Pb3SnS4 (No. 65) was studied in DFT-LDA (remark: doubtful: it includes the strain energy of another functional's geometry), where its ΔE_f equals -0.57 eV per atom.
PdNi6Co2In3 (No. 156) was studied in DFT (r2SCAN) (remark: doubtful: it includes the strain energy of another functional's geometry), where its ΔE_f equals 0.06 eV per atom.
Within DFT (PBEsol), Hf4CuAg3Ge8 (No. 121) is found to have a ΔE_f of -0.39 eV per atom.
Ag6Si2O7 (No. 13) was studied in SevenNet-0 (machine-learned potential), where its ΔE_f equals -1.15 eV per atom.